Simulation summary

formula; space group; case; theory; remark; result
delafossite ScCuO2; R-3m; Gd_Sc defect, 1 in 7; r2SCAN meta-GGA; -; "total spin magnetic moment of the cell 7 μ_B; highest spin magnetic moment among all atomic sites 6.898 μ_B"
Sc3Au2Ga4; C2/m; -; r2SCAN meta-GGA; -; electronic density of states near the Fermi level (within about 0.4 eV) 0.460 states/eV per atom
LaNbPO; P4/nmm; S_O defect, 1 in 8; r2SCAN meta-GGA; -; electronic density of states near the Fermi level (within about 0.4 eV) 0.351 states/eV per atom
InGaSSe; C2/m; V_Ga^{0} defect, 24-atom cell; DD-PBE0; -; "theoretical largest energy gap near the Fermi level 1.083 eV; total spin magnetic moment of the cell 1 μ_B; highest spin magnetic moment among all atomic sites 0.333 μ_B"
Ca4Sn2N; I41/amd; C_N defect, 1 in 4; HSE06 hybrid DFT; -; electronic density of states near the Fermi level (within about 0.4 eV) 0.368 states/eV per atom
Hf2Nb2Ti3C7; R-3m; -; DFT (PBEsol); -; electronic density of states near the Fermi level (within about 0.4 eV) 0.225 states/eV per atom
W3Si5C8; Pm; -; HSE06 hybrid DFT; doubtful: the cell's symmetry or starting geometry may have kept it from a lower structure; electronic density of states near the Fermi level (within about 0.4 eV) 0.242 states/eV per atom
K5AuI4 (100) surface; I4/mmm; 9.8 Å film; DFT-LDA; -; VBM depth below vacuum 5.07 eV